Relaxed structures from a DFT study of Ru(acac) adsorbed on Al/Ru-terminated RuAl(110)

They can include metastable forms and reference structures, such as a clean host or a free molecule. Learned potentials proposed many of the starting structures, and made any amorphous part.

A slab (Al32C5H7O2Ru33), relaxed in rev-vdW-DF2 with the first 32 atoms held:
79
Lattice="10.3674 0 0 -3.4558 9.7744 0 0 0 25" pbc="T T F"
Ru 0.864 1.222 6
Al 3.456 1.222 6
Ru 6.048 1.222 6
Al 8.639 1.222 6
Al 0 3.665 6
Ru 2.592 3.665 6
Al 5.184 3.665 6
Ru 7.776 3.665 6
Ru -0.864 6.109 6
Al 1.728 6.109 6
Ru 4.32 6.109 6
Al 6.912 6.109 6
Al -1.728 8.553 6
Ru 0.864 8.553 6
Al 3.456 8.553 6
Ru 6.048 8.553 6
Al 0 0 8.116
Ru 2.592 0 8.116
Al 5.184 0 8.116
Ru 7.776 0 8.116
Ru -0.864 2.444 8.116
Al 1.728 2.444 8.116
Ru 4.32 2.444 8.116
Al 6.912 2.444 8.116
Al -1.728 4.887 8.116
Ru 0.864 4.887 8.116
Al 3.456 4.887 8.116
Ru 6.048 4.887 8.116
Ru -2.592 7.331 8.116
Al 0 7.331 8.116
Ru 2.592 7.331 8.116
Al 5.184 7.331 8.116
Al 3.469 1.26 10.139
Al 6.853 6.058 10.112
Ru 6.055 1.229 10.202
Al 8.636 1.21 10.197
Ru 7.792 3.64 10.193
Al 0.014 3.692 10.221
Al 5.189 3.668 10.224
Ru -0.917 6.138 10.247
Ru 4.281 6.112 10.24
Al -1.71 8.584 10.176
Ru 0.867 8.565 10.242
Al 3.46 8.559 10.223
Ru 6.084 8.554 10.246
Ru 0.863 1.212 10.266
Ru 2.589 3.687 10.261
Al 1.69 6.093 10.264
Ru 7.692 7.241 12.239
Ru 7.802 0.047 12.31
Ru 2.655 0.092 12.33
Ru 4.325 2.328 12.297
Ru 9.481 2.405 12.292
Al 1.688 2.498 12.347
Al -1.662 4.819 12.308
Ru 6.165 4.928 12.28
Al 0.039 7.319 12.288
Al 5.157 7.382 12.313
Al 1.812 9.696 12.332
Al 6.886 2.469 12.352
Al 3.634 4.768 12.383
Ru 2.617 7.277 12.357
Al 0.006 0.012 12.457
Ru 0.852 4.918 12.521
O 3.137 5.737 13.914
Ru -1.587 8.333 13.979
C 1.97 5.053 14.361
H 1.192 7.042 14.508
C 0.876 5.986 14.557
H 3.132 3.332 14.943
C -0.384 5.853 15.212
C 2.327 3.967 15.349
O -1.129 6.906 15.339
H -0.556 3.7 15.351
H 1.474 3.321 15.585
H 8.349 4.62 15.813
C -0.921 4.606 15.851
H 2.697 4.428 16.282
H -0.616 4.581 16.911

A slab (Al32C5H7O2Ru33), relaxed in rev-vdW-DF2 with the first 32 atoms held:
79
Lattice="10.3674 0 0 -3.4558 9.7744 0 0 0 25" pbc="T T F"
Ru 0.864 1.222 6
Al 3.456 1.222 6
Ru 6.048 1.222 6
Al 8.639 1.222 6
Al 0 3.665 6
Ru 2.592 3.665 6
Al 5.184 3.665 6
Ru 7.776 3.665 6
Ru -0.864 6.109 6
Al 1.728 6.109 6
Ru 4.32 6.109 6
Al 6.912 6.109 6
Al -1.728 8.553 6
Ru 0.864 8.553 6
Al 3.456 8.553 6
Ru 6.048 8.553 6
Al 0 0 8.116
Ru 2.592 0 8.116
Al 5.184 0 8.116
Ru 7.776 0 8.116
Ru -0.864 2.444 8.116
Al 1.728 2.444 8.116
Ru 4.32 2.444 8.116
Al 6.912 2.444 8.116
Al -1.728 4.887 8.116
Ru 0.864 4.887 8.116
Al 3.456 4.887 8.116
Ru 6.048 4.887 8.116
Ru -2.592 7.331 8.116
Al 0 7.331 8.116
Ru 2.592 7.331 8.116
Al 5.184 7.331 8.116
Al 5.141 3.599 10.122
Al -1.697 8.601 10.132
Ru 0.862 1.24 10.212
Al 3.458 1.22 10.228
Ru 6.065 1.198 10.223
Al 8.644 1.251 10.191
Al -0.008 3.673 10.195
Ru 2.568 3.667 10.206
Al 1.735 6.122 10.235
Al 6.905 6.127 10.168
Ru 0.87 8.536 10.22
Ru 7.758 3.699 10.252
Ru -0.887 6.108 10.277
Ru 4.342 6.08 10.251
Al 3.436 8.519 10.252
Ru 6.066 8.566 10.288
Al 5.091 0.036 12.313
Ru 7.658 0.046 12.328
Al 6.967 2.422 12.324
Ru -0.801 2.455 12.279
Ru 4.347 2.499 12.305
Ru 0.867 4.835 12.304
Ru 5.994 4.759 12.252
Al 3.4 4.912 12.336
Ru -2.476 7.37 12.283
Al 5.177 7.365 12.334
Ru -0.918 9.71 12.309
Al 10.331 0.037 12.401
Al 1.792 2.4 12.367
Al 0.102 7.296 12.365
Al -1.697 4.849 12.466
Ru 2.636 7.36 12.478
O 5.487 8.837 13.769
Ru 6.718 6.172 13.953
C 4.273 9.146 14.355
C 3.405 7.946 14.555
H 2.41 8.202 14.944
H 8.424 1.244 15.173
O 5.166 6.411 15.227
C 3.913 6.743 15.153
C 7.782 0.398 15.457
H 3.185 4.77 15.612
H 6.775 0.778 15.677
H 1.926 6.045 15.673
C 2.978 5.816 15.883
H 4.729 9.705 16.376
H 3.168 5.917 16.966

A slab (Al32C5H7O2Ru33), relaxed in rev-vdW-DF2 with the first 32 atoms held:
79
Lattice="10.3674 0 0 -3.4558 9.7744 0 0 0 25" pbc="T T F"
Ru 0.864 1.222 6
Al 3.456 1.222 6
Ru 6.048 1.222 6
Al 8.639 1.222 6
Al 0 3.665 6
Ru 2.592 3.665 6
Al 5.184 3.665 6
Ru 7.776 3.665 6
Ru -0.864 6.109 6
Al 1.728 6.109 6
Ru 4.32 6.109 6
Al 6.912 6.109 6
Al -1.728 8.553 6
Ru 0.864 8.553 6
Al 3.456 8.553 6
Ru 6.048 8.553 6
Al 0 0 8.116
Ru 2.592 0 8.116
Al 5.184 0 8.116
Ru 7.776 0 8.116
Ru -0.864 2.444 8.116
Al 1.728 2.444 8.116
Ru 4.32 2.444 8.116
Al 6.912 2.444 8.116
Al -1.728 4.887 8.116
Ru 0.864 4.887 8.116
Al 3.456 4.887 8.116
Ru 6.048 4.887 8.116
Ru -2.592 7.331 8.116
Al 0 7.331 8.116
Ru 2.592 7.331 8.116
Al 5.184 7.331 8.116
Al 1.757 6.153 10.149
Al 3.456 1.214 10.214
Ru 6.04 1.232 10.201
Al 8.617 1.198 10.171
Al 0.004 3.654 10.185
Ru 7.792 3.678 10.227
Ru -0.863 6.1 10.227
Ru 4.332 6.094 10.238
Al 6.902 6.091 10.21
Ru 6.047 8.54 10.197
Al -1.736 8.55 10.213
Ru 0.848 8.56 10.2
Al 3.455 8.557 10.215
Ru 0.845 1.231 10.25
Ru 2.61 3.681 10.282
Al 5.198 3.655 10.265
Al 5.23 0.003 12.325
Ru 7.808 0.015 12.302
Ru -0.85 2.418 12.335
Al 1.875 2.352 12.325
Al 6.963 2.429 12.288
Ru 0.849 4.947 12.264
Ru 7.733 7.298 12.284
Ru 2.528 7.37 12.285
Al 5.131 7.37 12.334
Al -3.437 9.731 12.321
Ru -0.825 9.698 12.305
Ru 6.042 4.891 12.365
Al 8.602 4.868 12.375
Al 3.369 4.988 12.399
Al -0.051 7.31 12.356
Ru 4.416 2.354 12.49
O 4.362 4.701 13.949
Ru 0.521 3.481 14.044
C 4.597 3.412 14.408
C 3.572 2.412 14.547
H 1.963 0.303 14.802
H 6.634 3.942 14.948
H 4.015 1.519 15.013
C 2.13 2.474 15.005
C 5.789 3.352 15.337
C 1.646 1.112 15.491
H 6.126 2.319 15.497
H 0.551 1.078 15.587
O 1.647 3.524 15.69
H 5.493 3.781 16.311
H 2.085 0.915 16.486

A slab (Al32C5H7O2Ru33), relaxed in rev-vdW-DF2 with the first 32 atoms held:
79
Lattice="10.3674 0 0 -3.4558 9.7744 0 0 0 25" pbc="T T F"
Ru 0.864 1.222 6
Al 3.456 1.222 6
Ru 6.048 1.222 6
Al 8.639 1.222 6
Al 0 3.665 6
Ru 2.592 3.665 6
Al 5.184 3.665 6
Ru 7.776 3.665 6
Ru -0.864 6.109 6
Al 1.728 6.109 6
Ru 4.32 6.109 6
Al 6.912 6.109 6
Al -1.728 8.553 6
Ru 0.864 8.553 6
Al 3.456 8.553 6
Ru 6.048 8.553 6
Al 0 0 8.116
Ru 2.592 0 8.116
Al 5.184 0 8.116
Ru 7.776 0 8.116
Ru -0.864 2.444 8.116
Al 1.728 2.444 8.116
Ru 4.32 2.444 8.116
Al 6.912 2.444 8.116
Al -1.728 4.887 8.116
Ru 0.864 4.887 8.116
Al 3.456 4.887 8.116
Ru 6.048 4.887 8.116
Ru -2.592 7.331 8.116
Al 0 7.331 8.116
Ru 2.592 7.331 8.116
Al 5.184 7.331 8.116
Al 0.035 3.711 10.131
Al 3.407 8.49 10.123
Al 3.481 1.236 10.192
Al 8.658 1.222 10.168
Ru 2.609 3.67 10.212
Al 5.194 3.661 10.195
Ru -0.882 6.11 10.22
Al 1.726 6.111 10.228
Ru 4.329 6.087 10.206
Al 6.921 6.12 10.235
Ru 0.835 8.561 10.224
Ru 0.87 1.244 10.287
Ru 6.085 1.216 10.252
Ru 7.782 3.644 10.277
Al -1.753 8.523 10.252
Ru 6.013 8.564 10.251
Al 0.033 0.006 12.332
Al 5.144 0.045 12.325
Ru 4.31 2.507 12.279
Ru -0.866 2.568 12.282
Ru 0.82 4.815 12.309
Ru 5.996 4.873 12.304
Al 0.064 7.256 12.313
Al 5.224 7.287 12.337
Ru 2.634 7.375 12.305
Ru -0.782 9.68 12.328
Ru 4.215 9.682 12.251
Al 1.774 2.422 12.401
Al 3.392 4.934 12.367
Al 8.57 4.973 12.366
Al 6.865 2.461 12.466
Ru -2.58 7.384 12.479
O 1.317 0.791 13.768
Ru 8.762 1.064 13.951
C -1.444 9.525 14.355
C -2.285 8.306 14.556
H -1.712 7.455 14.947
H 3.546 1.03 15.174
C 6.778 8.385 15.151
O 6.048 9.456 15.225
C 2.961 0.145 15.458
H 5.159 7.04 15.603
H 6.78 6.28 15.676
H 0.198 9.096 15.681
C 6.212 7.195 15.881
H 2.385 0.37 16.375
H 6.237 7.411 16.963

A slab (Al32C5H7O2Ru33), relaxed in rev-vdW-DF2 with the first 32 atoms held:
79
Lattice="10.3674 0 0 -3.4558 9.7744 0 0 0 25" pbc="T T F"
Ru 0.864 1.222 6
Al 3.456 1.222 6
Ru 6.048 1.222 6
Al 8.639 1.222 6
Al 0 3.665 6
Ru 2.592 3.665 6
Al 5.184 3.665 6
Ru 7.776 3.665 6
Ru -0.864 6.109 6
Al 1.728 6.109 6
Ru 4.32 6.109 6
Al 6.912 6.109 6
Al -1.728 8.553 6
Ru 0.864 8.553 6
Al 3.456 8.553 6
Ru 6.048 8.553 6
Al 0 0 8.116
Ru 2.592 0 8.116
Al 5.184 0 8.116
Ru 7.776 0 8.116
Ru -0.864 2.444 8.116
Al 1.728 2.444 8.116
Ru 4.32 2.444 8.116
Al 6.912 2.444 8.116
Al -1.728 4.887 8.116
Ru 0.864 4.887 8.116
Al 3.456 4.887 8.116
Ru 6.048 4.887 8.116
Ru -2.592 7.331 8.116
Al 0 7.331 8.116
Ru 2.592 7.331 8.116
Al 5.184 7.331 8.116
Al 0.032 3.724 10.138
Ru 6.061 1.228 10.226
Al 8.639 1.198 10.173
Ru 2.61 3.641 10.241
Ru 7.779 3.641 10.231
Al 5.185 3.665 10.205
Ru -0.877 6.124 10.199
Al 1.732 6.109 10.217
Ru 4.325 6.098 10.203
Al 6.91 6.098 10.218
Al 3.424 8.52 10.155
Ru 6.031 8.549 10.237
Al -1.724 8.567 10.238
Ru 0.846 8.558 10.204
Al 3.45 1.204 10.268
Ru 0.864 1.262 10.313
Ru -0.871 2.502 12.249
Ru 4.376 2.46 12.33
Ru 0.792 4.905 12.272
Al 3.402 4.917 12.329
Ru 6.009 4.861 12.303
Al 8.589 4.875 12.344
Ru -2.55 7.257 12.308
Al 0.049 7.331 12.332
Al 5.218 7.292 12.335
Ru 2.626 7.359 12.297
Al -3.339 9.664 12.289
Ru 4.298 9.72 12.313
Al 1.745 9.764 12.287
Al 6.913 2.422 12.397
Al 1.713 2.5 12.48
Ru -0.784 9.737 12.531
Ru 9.06 1.006 13.979
O 1.749 2.261 14.293
H 4.517 2.612 14.275
C 2.694 1.294 14.438
H 7.391 7.272 14.601
C -1.137 9.728 14.805
C 4.022 1.813 14.931
H 4.757 1.025 15.135
H -0.317 9.074 15.116
C -2.423 9.251 15.199
O -0.036 0.197 15.282
C -2.587 7.797 15.52
H -1.646 7.307 15.801
H 3.838 2.399 15.852
H 7.013 7.651 16.291
